Computed values

compound  theory  interfacial work of separation [J/m²]  closest atomic contact across the interface [Å]  interface dipole potential step ΔV [eV]
TiO2(101) (I4_1/amd)/Ag2O3(010) interface  r2SCAN+rVV10  1.90  2.00  0.598